Si on Hf's site next to Ta on Hf's site in HfO2 in Pca21 (charge -2, spin 1/2, about C1 symmetry, nucleus: O with 2 Hf at 2.01 to 2.21 Å and 1 Ta at 2.09 Å, 2.09 Å from the atom with the most spin) was studied in r2SCAN on HSE06 geometries (remark: the electron may be partly the host's own; the sign means little, as η is near 1), where its ¹⁷O quadrupole coupling constant equals 1.61 MHz.